Computed values

| crystal | space group | method | mean atomic volume [Å^3/atom] |
|---|---|---|---|
| Y₅CuZn₄ | P4/mmm | r²SCAN | 22.3 |
| Y₂Pt₂Ga | Immm | r²SCAN | 20.6 |